Calculated properties

* TbNi4Au in F-43m, neutral Ni-on-Au antisite, 24-atom cell: GGA-PBEsol mean outward shift of the defect site's first shell of neighbours -0.030 Å, largest shift of a host atom 0.051 Å
* SnSSe in P6_3mc, neutral antisite Sn on the Se sublattice (SnSe), 24-atom cell: r2SCAN+D3(BJ) mean outward shift of the defect site's first shell of neighbours 0.062 Å, largest shift of a host atom 0.345 Å
* LaRh2Zn3 in P6/mmm, neutral missing Rh atom (VRh), 36-atom cell: r²SCAN mean outward shift of the defect site's first shell of neighbours -0.006 Å, largest shift of a host atom 0.049 Å
* BeH2 in I-42d, neutral missing H atom (VH), 48-atom cell: r²SCAN mean outward shift of the defect site's first shell of neighbours 0.000 Å, largest shift of a host atom 0.266 Å
* CeAgCd2 in Fm-3m, neutral Ce vacancy, 32-atom cell: GGA-PBEsol mean outward shift of the defect site's first shell of neighbours -0.409 Å, largest shift of a host atom 0.409 Å
* K3BiAs6Se12 in P-3, neutral antisite Se on the As sublattice (SeAs), 44-atom cell: r²SCAN mean outward shift of the defect site's first shell of neighbours 0.294 Å, largest shift of a host atom 0.605 Å
* Mg2NbIr in F-43m, neutral missing Ir atom (VIr), 64-atom cell: r²SCAN mean outward shift of the defect site's first shell of neighbours -0.048 Å, largest shift of a host atom 0.148 Å
* HfNb2WN2 in P4mm, neutral Hf vacancy, 24-atom cell: r²SCAN mean outward shift of the defect site's first shell of neighbours 0.047 Å, largest shift of a host atom 0.212 Å